First-principles data

Crystal, Space group, System, Method, Theoretical energy gap [eV]
potassium silver bromide (KAgBr₂), #164, "(101̄0) face, 7.3 Å thick", HSE06@PBE, 3.56